r2SCAN+rVV10 predicts that the band of the Al-O stretch of OH bonded to two Al (mixed with the antisymmetric Si-C stretch of CH3 bonded to Si; 2 modes per cell) at the reacting site before the step O-H* + O-SiMe2(NMe2)* → (O)2SiMe2* + HNMe2 (earlier: SiMe2(NMe2)2 binds at O-H and loses NMe2 as HNMe2) on hydroxyl-covered (0001) face of alpha-Al₂O₃ with 15.3 bridged OH groups/nm² (simulation cell of 1.4 nm²) (remark: such values missed their lab check in r2SCAN+rVV10) has a minimum harmonic wavenumber among the band's modes of 661 1/cm and an ω_harm (highest mode of the band) of 666 1/cm.
r2SCAN+rVV10 predicts that the band of the bend of OH bonded to Si (3 modes per cell) at the reacting site before the step O-H* + SiMe3(NMe2) → O-SiMe3* + HNMe2 on hydroxylated α-quartz SiO₂(0001) with 9.7 geminal Si–OH per nm² (simulation cell of 1.4 nm²) (remark: such values missed their lab check in r2SCAN+rVV10) has a minimum harmonic wavenumber among the band's modes of 1018 1/cm and an ω_harm (highest mode of the band) of 1051 1/cm.
r2SCAN+rVV10 gives the band of the antisymmetric deformation of SiH3 bonded to C (2 modes per cell) at the reacting site after the step Si2H6(g) → SiH3* + SiH3* (at the two atoms of one dimer (bare Si and bare C)) on Si(001)-(2×1) surface terminated with hydrogen except at the reaction site (simulation cell of 2.4 nm²) (remark: the product may have lower forms) a minimum harmonic wavenumber among the band's modes of 940 1/cm, an ω_harm (highest mode of the band) of 951 1/cm, a harmonic frequency ω seen with the IR field perpendicular to the surface plane of 951 1/cm and a harmonic vibrational wavenumber for polarisation in the surface plane of 940 1/cm.
r2SCAN+rVV10 gives the band of the Ge-S stretch of SH bonded to Ge (mixed with the Ge-S stretch of S bonded to Ge and Si; 2 modes per cell) at the reacting site after the step S-H* + SiMe3(NMe2) → S-SiMe3* + HNMe2 on (SH + H)/Ge(100)-(2×1) with one pair on every dimer and all pairs oriented alike along the row (simulation cell of 1.3 nm²) (remark: the product may have lower forms) a minimum harmonic wavenumber among the band's modes of 369 1/cm and an ω_harm (highest mode of the band) of 376 1/cm.
r2SCAN+rVV10 predicts that the band of the antisymmetric Ga-N stretch of N bonded to three Ga and Hf (the 2nd highest in wavenumber of 3 such; 2 modes per cell) at the reacting site after the step Hf(NMe2)4 → Hf(NMe2)3* + NMe2* on GaN(101̄0), clean surface (simulation cell of 1.0 nm²) (remark: the product may have lower forms) has a minimum harmonic wavenumber among the band's modes of 599 1/cm, an ω_harm (highest mode of the band) of 629 1/cm, a harmonic frequency ω seen with the IR field perpendicular to the surface plane of 601 1/cm and a harmonic vibrational wavenumber for polarisation in the surface plane of 608 1/cm.
r2SCAN+rVV10 predicts that the band of the wag of NH2 bonded to Al (mixed with the rock of NH2 bonded to Al; the higher in wavenumber of 2 such; 3 modes per cell) at the reacting site after the step N-H* + MoO2Cl2 → N-MoO2Cl* + HCl on (101̄0) surface of AlN with one NH₂ group bonded to each outermost aluminum and one hydrogen atom to each outermost nitrogen (simulation cell of 0.9 nm²) (remark: the product may have lower forms) has a minimum harmonic wavenumber among the band's modes of 648 1/cm and an ω_harm (highest mode of the band) of 681 1/cm.
r2SCAN+rVV10 gives the band of the antisymmetric deformation of CH3 bonded to Si (2 modes per cell) at the reacting site after the step SiMe3(NMe2) → SiMe3* + NMe2* on uncovered (110) face of tungsten (simulation cell of 1.1 nm²) (remark: such values missed their lab check in r2SCAN+rVV10; the product may have lower forms) a minimum harmonic wavenumber among the band's modes of 1425 1/cm and an ω_harm (highest mode of the band) of 1437 1/cm.
r2SCAN+rVV10 predicts that the band of the C-H stretch of CH bonded to two C and Ru (the higher in wavenumber of 2 such; 8 modes per cell) at the reacting site after the step RuCp2 → C10H9Ru* + H* (RuCp2 dissociates at a C-H bond of a ring) on Ir(111), with a quarter layer of O in fcc hollows (2×2) (simulation cell of 1.0 nm²) (remark: such values missed their lab check in r2SCAN+rVV10; the product may have lower forms) has a minimum harmonic wavenumber among the band's modes of 3197 1/cm and an ω_harm (highest mode of the band) of 3244 1/cm.
r2SCAN+rVV10 gives the band of the rock of CH3 bonded to Si (the highest in wavenumber of 3 such; 3 modes per cell) at the reacting site before the step SiMe3* → SiMe2* + Me* (earlier: SiMe3(NMe2) dissociates at its bond to NMe2) on uncovered (111) face of aluminum (simulation cell of 1.1 nm²) (remark: such values missed their lab check in r2SCAN+rVV10) a minimum harmonic wavenumber among the band's modes of 832 1/cm and an ω_harm (highest mode of the band) of 843 1/cm.
r2SCAN+rVV10 gives the band of the umbrella of CH3 bonded to N (6 modes per cell) at the reacting site after the step N-H* + Hf(NMe2)4 → N-Hf(NMe2)3* + HNMe2 on β-Si3N4(10-10) with 4.5 NH2 and 4.5 NH per nm² (1.3 nm² cell) (remark: such values missed their lab check in r2SCAN+rVV10; the product may have lower forms) a minimum harmonic wavenumber among the band's modes of 1413 1/cm and an ω_harm (highest mode of the band) of 1449 1/cm.
r2SCAN+rVV10 predicts that the band of the symmetric C-H stretch of CH3 bonded to Si (3 modes per cell) at the reacting site after the step O-H* + SiMe3(NMe2) → O-SiMe3* + HNMe2 on hydroxylated h-La₂O₃(0001) slab carrying 10.0 OH groups per nm² (simulation cell of 1.2 nm²) (remark: such values missed their lab check in r2SCAN+rVV10; one of several forms of this termination; the product may have lower forms) has a minimum harmonic wavenumber among the band's modes of 2989 1/cm and an ω_harm (highest mode of the band) of 3002 1/cm.
r2SCAN+rVV10 gives the band of the skeletal bend at CH bonded to two C and Ru (the 3rd highest in wavenumber of 3 such; 3 modes per cell) at the reacting site after the step RuCp2 → Ru(C5H5)* + C5H5* on uncovered (0001) face of ruthenium (simulation cell of 1.0 nm²) (remark: such values missed their lab check in r2SCAN+rVV10; the product may have lower forms) a minimum harmonic wavenumber among the band's modes of 577 1/cm and an ω_harm (highest mode of the band) of 595 1/cm.
r2SCAN+rVV10 predicts that the band of the C-H stretch of CH3 bonded to N (the 3rd highest in wavenumber of 3 such; 2 modes per cell) at the reacting site after the step SiMe3(NMe2) → SiMe3* + NMe2* on MgO(100), clean surface (simulation cell of 1.4 nm²) (remark: such values missed their lab check in r2SCAN+rVV10; the product may have lower forms) has a minimum harmonic wavenumber among the band's modes of 2678 1/cm and an ω_harm (highest mode of the band) of 2692 1/cm.
r2SCAN+rVV10 predicts that the band of the umbrella of CH3 bonded to N (mixed with the antisymmetric deformation of CH3 bonded to Si; 2 modes per cell) at the reacting site after the step SiMe3(NMe2) → SiMe3* + NMe2* on uncovered (111) face of silver (simulation cell of 1.2 nm²) (remark: such values missed their lab check in r2SCAN+rVV10; the product may have lower forms) has a minimum harmonic wavenumber among the band's modes of 1412 1/cm and an ω_harm (highest mode of the band) of 1437 1/cm.
r2SCAN+rVV10 gives the band of the O-H stretch of OH bonded to Si (3 modes per cell) at the reacting site before the step O-H* + HfCl4 → O-HfCl3* + HCl on Si₀.₅Ge₀.₅(100) with OH on the Si atom and H on the Ge atom of every dimer, alternating sides along the row (simulation cell of 1.2 nm²) (remark: one random arrangement of the alloy) a minimum harmonic wavenumber among the band's modes of 3797 1/cm and an ω_harm (highest mode of the band) of 3804 1/cm.
r2SCAN+rVV10 gives the band of the O-H stretch of weakly hydrogen-bonded OH bonded to Si (3 modes per cell) at the reacting site after the step O-H* + HfCl4 → O-HfCl3* + HCl on fully OH-covered Si-face 4H-SiC(0001) surface (one OH on each surface Si) (simulation cell of 1.0 nm²) (remark: an idealized termination; the product may have lower forms) a minimum harmonic wavenumber among the band's modes of 3674 1/cm, an ω_harm (highest mode of the band) of 3719 1/cm, a harmonic frequency ω seen with the IR field perpendicular to the surface plane of 3694 1/cm and a harmonic vibrational wavenumber for polarisation in the surface plane of 3689 1/cm.